Sc6Rh5Au (Cmmm) was studied in DFT (r2SCAN), where its bulk modulus B equals 143 GPa.
KAgPuBr6 (P-31c) was studied in r2SCAN+U, where its formation energy per atom equals -1.44 eV atom⁻¹.
Ca2Ni3ZnSi4 (P-4m2) was studied in DFT (r2SCAN), where its closest Ni–Si contact distance equals 2.31 Å, its closest Zn–Si contact distance equals 2.42 Å and its closest Ca–Si contact distance equals 3.02 Å.
Ca3Zn3Te2O12 (Ia-3d) was studied in r2SCAN + SOC, where its spin splitting of the valence band equals 0.00 meV, its linear-in-k valence-band spin-splitting parameter equals 0.00 eV Å, its conduction-electron spin splitting equals 0.00 meV and its spin-splitting coefficient α for conduction electrons equals 0.00 eV Å.
Within DFT (r2SCAN), CrNi2Pt (P4/mmm) is found to have an avg. Bader vol. (Cr) of 9.7 Å^3, an avg. Bader vol. (Ni) of 11.1 Å^3 and an avg. Bader vol. (Pt) of 17.7 Å^3.
Within DFT (r2SCAN), LaCuAu11 (C2/m) is found to have a volume-normalized absorption cross section of a small nanosphere in water (400–700 nm) of 23 μm²/μm³ and a volume-normalized absorption cross section of a small nanosphere in water (700–1350 nm) of 3.6 μm²/μm³.
Within r2SCAN+rVV10 shifted to the HSE06 gap, RbMnBi (P4/nmm) is found to have a zero-frequency electronic refractive index of 3.01, an electronic dielectric constant of 9.09, a refractive index n (λ = 589 nm) of 3.84, a birefringence in the long-wavelength limit of 0.263, a birefringence value (Δn) at λ = 589 nm of 0.486 and a photon energy at which the direct absorption coefficient reaches 1 μm⁻¹ of 1.18 eV.
Within r2SCAN+U, CrSnF4 (C2/c) is found to have a formation energy per atom of -2.48 eV atom⁻¹.